Simulation summary

Si(111) with one Cl bonded to every outermost Si atom, etch step (*Si)2SiCl2 → the surface without it + SiCl2(g) (SiCl2 leaving; once the site has reacted with 1 Cl2), periodic surface cell, 1.15 nm² in area | HSE06-D3(BJ)//r2SCAN+rVV10 (remark: r2SCAN+rVV10 missed its lab check on barriers; a structure isn't fully relaxed; an adsorbed atom starts beneath the surface; includes the strain of a crowded layer; its electronic state is in doubt) | activation barrier 1.24 eV